## Ga₃Co₄Mg(11-20) (R-3m), thickness t = 10.1 Å
r2SCAN meta-GGA results
density of states within about 0.2 eV of the Fermi level: 0.635 states/eV per atom

## K2TcCl6, (111) film, about 11 Å thick, with Ag for the outermost K
DFT-LDA results
density of states within about 0.2 eV of the Fermi level: 1.153 states/eV per atom

## Pd₂CoTi₃ (P4/mmm)
DFT (PBEsol) results
density of states within about 0.2 eV of the Fermi level: 1.318 states/eV per atom
spin polarisation near the Fermi level: 3.14 %
largest spin moment on one atom: 0.298 μB

## Co2PtPd (P4/mmm), (110) surface, 3.7 Å film
HSE06 hybrid DFT results
remark: doubtful: the cells may be in different spin or electronic states, so their differences needn't come from the stated change
density of states within about 0.2 eV of the Fermi level: 0.226 states/eV per atom
spin polarisation near the Fermi level: -17.81 %
largest spin moment on one atom: 2.561 μB